{"formula": "Pca2_1 Hf0.5Zr0.5O2 (100) slab in vacuum (6 cation layers)", "case": "[001] polar axis, Hf and Zr on alternating atomic planes, H2O adsorbed on both surfaces at 1 per 26 Å² each", "xc": "LDA on r²SCAN+rVV10 geometries", "remark": "the same calculation in r2SCAN+rVV10 missed its lab check", "surface energy (mean of both faces, relative to the crystal and free H2O at 0 K) [J/m2]": 0.3, "energy change from the bare film (per H2O taken up, negative if favorable) [eV]": -2.436}
{"formula": "freestanding (001)-oriented tetragonal HfO2 (P42/nmc) thin film with a thickness of 8 cation layers", "case": "Miller indices referred to a 3.6 × 3.6 × 5.2 Å cell, clean surface", "xc": "one-shot HSE06 on r²SCAN+rVV10 orbitals and geometries", "remark": "not checked against measurements", "surface energy (mean of both faces) [J/m2]": 1.3, "energy relative to the bulk monoclinic (P21/c) phase [meV per cation]": 420.4, "energy of the crystal that it was cut from relative to the bulk monoclinic (P21/c) phase [meV per cation]": 155.5}
{"formula": "freestanding (-111)-oriented monoclinic ZrO2 (P21/c) thin film with a thickness of 3 cation layers", "case": "4 O removed per 44 Å² of each surface, with 2 F added in place of each", "xc": "HSE06 on r²SCAN+rVV10 geometries", "remark": "not checked against measurements", "surface energy (mean of both faces, relative to the crystal and free HF and H2O at 0 K) [J/m2]": -1.1, "energy relative to the bulk monoclinic (P21/c) phase and free HF and H2O at 0 K [meV per cation]": -488.0, "energy change from the bare film (per O replaced by 2 F, taking up HF and giving off H2O, negative if favorable) [eV]": -1.456, "magnitude of the difference between its faces' vacuum levels [eV]": 0.00, "change in ionisation energy from the bare film (from the bulk band edge, mean of both faces) [eV]": 2.72}